Computed values

θ-aluminum oxide (No. 12), complex of a vacant aluminum site and substitutional hafnium on the aluminum site, charge +1, spin 3/2, on the Al site with 4 O at a mean 1.77 Å and the Al site with 4 O at a mean 1.77 Å, about Cs symmetry, nucleus: Hf with 6 O at 1.98 to 2.16 Å, part of the defect, 3.41 Å from the atom with the most spin / r²SCAN on HSE06 geometries (remark: the ground state is unsure; the isotropic part lacks core polarization) / A$_{iso}$(¹⁷⁷Hf) -5.91 MHz / dipolar ¹⁷⁷Hf hyperfine coupling constant T (A∥ = a$_{iso}$ + 2T) 0.59 MHz
HfZrO4 (Pc), Si on Hf's site next to a vacancy of O, polar orthorhombic phase, Hf and Zr in alternate (001) planes, charge -1, spin 1/2, on the O site with 2 Hf and 1 Zr at a mean 2.11 Å, about C1 symmetry, nucleus: Hf with 6 O at 2.01 to 2.28 Å, 3.29 Å from the atom with the most spin / r²SCAN on HSE06 geometries (remark: the isotropic part lacks core polarization) / A$_{iso}$(¹⁷⁷Hf) 21.7 MHz / dipolar ¹⁷⁷Hf hyperfine coupling constant T (A∥ = a$_{iso}$ + 2T) 2.60 MHz
monoclinic hafnia, complex of the fluorine interstitial and substitutional niobium on the hafnium site, charge -2, spin 1, about C1 symmetry, nucleus: Hf with 7 O at 2.01 to 2.27 Å, 3.37 Å from the atom with the most spin / PBEsol on HSE06 geometries (remark: hardly checked against measurements for such a metal; the isotropic part lacks core polarization) / A$_{iso}$(¹⁷⁷Hf) 8.44 MHz / dipolar ¹⁷⁷Hf hyperfine coupling constant T (A∥ = a$_{iso}$ + 2T) -0.17 MHz
alpha-quartz silica, complex of substitutional hafnium on the silicon site and substitutional hafnium on the silicon site, charge +1, spin 1/2, about C1 symmetry, nucleus: Hf with 4 O at 1.90 to 2.08 Å, part of the defect, 2.08 Å from the atom with the most spin / PBEsol on HSE06 geometries (remark: the isotropic part lacks core polarization) / A$_{iso}$(¹⁷⁷Hf) -20.5 MHz / dipolar ¹⁷⁷Hf hyperfine coupling constant T (A∥ = a$_{iso}$ + 2T) 4.24 MHz